formula	space group	system	theory	remark	²⁹Si Fermi contact term [MHz]	anisotropic HF interaction constant b for ²⁹Si (defined by A∥ = a + 2b) [MHz]
4H-SiC	P63mc	Ga on Si's site next to Si on C's site, 4H polytype, charge 0, spin 1/2, on the hexagonal site of Si and the quasi-cubic site of C, about Cs symmetry, nucleus: Si with 3 C at 1.87 to 1.88 Å and 1 Si at 2.15 Å, 2.15 Å from the atom with the most spin, mean of 2 alike	HSE06	the isotropic part lacks core polarization	6.75	-2.82
diamond cubic Si	Fd-3m	Au on Si's site next to Se on Si's site, charge 0, spin 1/2, about Cs symmetry, nucleus: Si with 4 Si at 2.36 to 2.37 Å, 3.79 Å from the atom with the most spin, mean of 2 alike	PBEsol on HSE06 geometries	not a gapped ground state in this method; sensitive to the k-mesh; the isotropic part lacks core polarization	-16.4	-3.04